We ran r2SCAN on YNbSe₄ (yttrium niobium selenide) (space group I4₁/a) (at 4 GPa) and found that its volume is 24.9 Å³/atom.
We ran r2SCAN on CoCrRhSe₄ (cobalt chromium rhodium selenide) (space group Cm) (spins parallel) and found that its largest spin moment on one atom is 2.857 μB.
We ran CHGNet 0.3.0+D3(BJ) (machine-learned potential) on ordered Fe₂Si₁.₅Ge₁.₅ (space group C222) (+0.75% uniaxial strain along [001]) and found that its energy relative to the unstrained cell is 0.273 meV/atom and its uniaxial stress, positive in tension is 0.911 GPa.
We ran r²SCAN+rVV10 on Pt2Ga5 (space group R-3m) and found that its volume is 17.5 Å³/atom.
When Al₄B₂N₄AsP (space group Cm) (on the lattice of Ga4B2N4AsP) is calculated with LDA, the mean electron mass is 0.32 m_e.
When Zr₆Mo intermetallic (space group R3̄) is calculated with PET-OMat-S (machine-learned potential), the shear modulus (Hill average) is 10.62 GPa, the Young's modulus (Hill average) is 30.62 GPa, the elastic constant C11 is 115.4 GPa, the elastic constant C12 is 82.31 GPa, the elastic constant C13 is 66.81 GPa and the elastic constant C33 is 131.1 GPa.
When cubic bismuth stannate (+2% biaxial strain in the (110) plane, other dimensions held) is calculated with r2SCAN, the mean electron mass is 0.40 m_e.
We ran PBEsol on K4Au2PBi (space group Amm2) (+1% uniaxial strain along [100]) and found that its energy relative to the unstrained cell is 0.082 meV/atom and its uniaxial stress, positive in tension is 0.099 GPa.